HSE06 predicts that a Zn(Al) center in GaAlNP (R3m, No. 160) (1 out of 7) (remark: doubtful) has a total magnetization of the cell of 0.250 μB and a maximum site-projected spin moment of 0.029 μB.